{"compound": "tetragonal YAgSb2(111) surface", "space_group": "P4/nmm, #129", "method": "r²SCAN", "specific surface energy [J/m²]": 0.76}
{"compound": "orthorhombic LaSn2(010) surface", "space_group": "Cmmm, #65", "method": "r²SCAN", "remark": "on (010), N next to La, H to La and Sn", "NH3 dissociation barrier relative to the adsorbed molecule at the r2SCAN level [eV]": 1.44, "activation barrier E_a for dissociative adsorption of NH3(g) calculated with the r2SCAN functional [eV]": 0.70, "E_TS(NH3 dissociation, r²SCAN) [eV]": 0.703}
{"compound": "monoclinic Mg7NiMo16O32", "space_group": "C2, #5", "method": "r2SCAN+U", "formation enthalpy [eV/atom]": -2.17}
{"compound": "orthorhombic BaNdCo2O5", "space_group": "Pmmm, #47", "method": "r²SCAN", "mass density [g/cm3]": 6.77, "signed distance to the hull of all other phases (positive above) [meV per atom]": 14, "density of states at the Fermi level [per eV per atom]": 0.16}
{"compound": "hexagonal Cu2ZrSn", "space_group": "P6_3/mmc, #194", "method": "r²SCAN", "mass density [g/cm3]": 8.31, "signed distance to the hull of all other phases (positive above) [meV per atom]": 15, "E_coh per atom [eV/atom]": 4.48, "density of states at the Fermi level [per eV per atom]": 0.17}
{"compound": "cubic SbSi15F64", "space_group": "P-43m, #215", "method": "HSE", "calculated bandgap energy [eV]": 2.02}
{"compound": "tetragonal Cs2MnCl4F2", "space_group": "I4/mmm, #139", "method": "r2SCAN+U+rVV10", "maximum on-site magnetic moment [μ_B]": 2.68, "J_s [T]": 0.00, "FM stabilisation energy against the most favourable competing order [meV per magnetic atom]": -3}
{"compound": "orthorhombic NdMnSi2", "space_group": "Cmcm, #63", "method": "r2SCAN+rVV10", "formation enthalpy [eV/atom]": -0.67}
{"compound": "triclinic Zn2FeV3O11", "space_group": "P-1, #2", "method": "HSE", "calculated minimum direct band gap [eV]": 3.66, "mass density [g/cm3]": 4.13, "signed distance to the hull of all other phases (positive above) [meV per atom]": 16}
{"compound": "Ca2AgZn3", "space_group": "Cm", "system": "(001) surface", "method": "r2SCAN+rVV10", "specific surface energy [J/m²]": 0.81}
{"compound": "cubic V2SiO4", "space_group": "Fd-3m, #227", "method": "r²SCAN", "bulk elastic modulus [GPa]": 207}
{"compound": "La32N31S", "space_group": "Pm-3m", "method": "r²SCAN", "formation enthalpy [eV/atom]": -1.55}